{"formula": "Si-terminated fluorite-type CoSi2(111) with one Ti adatom per surface cell", "case": "cleavage plane chosen to leave the surface layer 0.77 Å above the adjacent (Co) layer, 147 Å² in-plane cell", "xc": "r²SCAN", "mean Co-Ti nearest-neighbour distance for bonds between added atoms and the substrate [Å]": 2.57, "mean Si-Ti nearest-neighbour distance for bonds between added atoms and the substrate [Å]": 2.49}